First-principles data

Q: What does r²SCAN on HSE06 geometries give for the $\mathrm{Zn_{Ga}}$–$\mathrm{F_{i}}$ pair in alpha-gallium mononitride (charge -1, spin 1/2, about Cs symmetry, nucleus: Ga with 4 N at 1.94 to 1.96 Å, 1.94 Å from the atom with the most spin, mean of 2 alike)?
A: The C$_Q$(⁶⁹Ga) is 18.5 MHz and the atomic spin population (Voronoi partitioning) is -0.008 electrons.